First-principles data

With LDA, we obtain for Zr$_{3}$NiIn$_{2}$ (P-3m1, #164) a volume of 19.3 Å³ per atom.
With r2SCAN+D3(BJ), we obtain for NSe$_{2}$O (P-1, #2) an electron effective mass of 1.66 electron masses.
With PBEsol, we obtain for Sr2CdAsSb (Cmc21) (+1.5% biaxial strain in the (010) plane, other dimensions held) a lowest optical phonon at the zone centre (negative if imaginary) of 49.34 cm⁻¹.
With r2SCAN, we obtain for Al$_{3}$N$_{2}$P (Imm2, #44) (+1.6% biaxial strain in the (001) plane, other dimensions held) a calculated band gap of 0.24 eV.
With evGW@r2SCAN, we obtain for SnGeO$_{4}$ (I-4m2, #119) (-1.6% biaxial strain in the (001) plane) a calculated smallest direct gap of 4.831 eV.
With SevenNet-0 (machine-learned potential), we obtain for KAgAl$_{2}$S$_{4}$ (I-42m, #121) a volume of 24.3 Å³ per atom.
With HSE06, we obtain for Mg$_{3}$N$_{2}$ (P6$_{3}$/mmc, #194) (-1.5% biaxial strain in the (0001) plane) a volume of 12.2 Å³ per atom.
With PBEsol+D3, we obtain for LiSr$_{2}$NSe (P4/mmm, #123) a volume of 20.8 Å³ per atom.
Calculations on Pd$_{3}$InSnBi (R3, #146) (on the lattice of Au3InSnBi) with PBEsol yield a lowest optical phonon at the zone centre (negative if imaginary) of 45.88 cm⁻¹.
Calculations on Be$_{2}$Si$_{2}$PAs$_{3}$ (C2, #5) with r2SCAN yield a calculated smallest direct gap of 1.334 eV.
Calculations on YMoSn (P4/nmm, #129) with PBEsol+DMFT yield a largest lasting moment of a d shell in the paramagnet of 0.128 μB, a largest instantaneous moment of a d shell of 1.793 μB and a mass enhancement of the quasiparticles of 1.066.
With AM05, we obtain for Pt2Cu5Ni (I4/mmm) (+1% biaxial strain in the (100) plane) (remark: doubtful: the average over energy may be far from the value at the Fermi level itself, and can even change the other way) a density of states within about 0.2 eV of the Fermi level of 0.762 states/eV per atom.
Calculations on BaRhAsO6 (P312) with LDA (remark: doubtful: the cell isn't fully relaxed) yield a magnetic moment of 0.22 μB per atom.
Calculations on BaSr$_{3}$SiGe$_{3}$ (Pmm2, #25) with r2SCAN yield a calculated band gap of 0.00 eV.
Calculations on Cd$_{2}$STe (P3m1, #156) with r2SCAN yield a calculated band gap of 0.48 eV.
Calculations on ZrAlSe (P4/nmm, #129) with SevenNet-0 (machine-learned potential) yield a lowest optical phonon at the zone centre (negative if imaginary) of 75.51 cm⁻¹.
Calculations on In$_{3}$NSb$_{2}$ (P3m1, #156) with PBEsol yield a lowest optical phonon at the zone centre (negative if imaginary) of 25.49 cm⁻¹.
Calculations on Y2NiZnSi2 (Pmm2) (at 10 GPa) with HSE06 yield a volume of 17.0 Å³ per atom.
Calculations on Al$_{3}$InPAsSb$_{2}$ (Cm, #8) with PBEsol yield a volume of 26.4 Å³ per atom.
With LDA, we obtain for Sr2HfS4 (Pbam) an electron effective mass of 0.54 electron masses.
Calculations on Ti2TaMo3 (Cmmm) (+2% uniaxial strain along [100]) with PET-OMAD-S (machine-learned potential) yield a volume of 15.7 Å³ per atom.
With PBEsol, we obtain for RbTaF$_{6}$ (Fm-3m, #225) a static dielectric constant of 3.6.
Calculations on NiAlAs (F-43m, #216) (on the lattice of NiAlP) with SCAN yield a magnetic moment of 0.00 μB per atom.
Calculations on MgCdC$_{2}$N$_{4}$ (R-3m, #166) (2 + 2 superlattice) with PBEsol yield a volume of 12.0 Å³ per atom.